crystal & symmetry & case & functional & remark & result & experiment \\
\hline
CaFe2I6 & C2/m & on the lattice of PbFe2I6 & rVV10 & doubtful: the cell isn't fully relaxed & lowest Γ-point phonon frequency excluding acoustic modes (imaginary reported as negative) -142.0 cm⁻¹ & - \\
Zr₄In₃ intermetallic & P6/mmm, hexagonal & - & MACE-MPA-0 (machine-learned potential) & - & lowest Γ-point phonon frequency excluding acoustic modes (imaginary reported as negative) 77.86 cm⁻¹ & - \\
radium sulfide RaS₂ & C2/c, monoclinic & biaxially strained by -0.8% in the (001) plane & r2SCAN & - & lowest Γ-point phonon frequency excluding acoustic modes (imaginary reported as negative) 50.72 cm⁻¹ & - \\
NbHgI4 & C2/m & - & rVV10 & - & lowest Γ-point phonon frequency excluding acoustic modes (imaginary reported as negative) 26.16 cm⁻¹ & - \\
Sn₃S₅Se & P31m, trigonal & (0001) biaxial strain, ε_∥ = +1.5%, ε_⊥ = 0 & PET-OMAD-S+D3(BJ) (machine-learned potential) & - & lowest Γ-point phonon frequency excluding acoustic modes (imaginary reported as negative) 64.93 cm⁻¹ & - \\
BN & F-43m, cubic & under uniaxial strain of -1.5% in the [111] direction & PBEsol & - & lowest Γ-point phonon frequency excluding acoustic modes (imaginary reported as negative) 1050 cm⁻¹; κ_l,avg (300 K) 930.2 W/m-K; κ_lat ⊥ c at 300 K 910.8 W/m-K; lattice thermal conductivity κ_L along c at 300 K 969.0 W/m-K; average lattice thermal conductivity of the isotopically pure crystal at 300 K 1939 W/m-K & unstrained BN (cubic, F-43m): thermal conductivity = 6 W/(cm K) (300 K), thermal conductivity = 740 W/(m K) (296 K) \\
W3Rh2Pt & P4/mmm & - & PBEsol & - & lowest Γ-point phonon frequency excluding acoustic modes (imaginary reported as negative) 83.64 cm⁻¹; phonon-limited basal-plane resistivity at 300 K 10.18 μΩ·cm; phonon-limited electrical resistivity ρ_c at 300 K 16.30 μΩ·cm; electron-phonon coupling parameter 0.328; electron mean free path λ (300 K) 11.57 nm & - \\
SrAg₅ intermetallic & P6/mmm, hexagonal & (11-20) biaxial strain, ε_∥ = +3%, ε_⊥ = 0 & CHGNet 0.3.0 (machine-learned potential) & - & lowest Γ-point phonon frequency excluding acoustic modes (imaginary reported as negative) 20.60 cm⁻¹ & - \\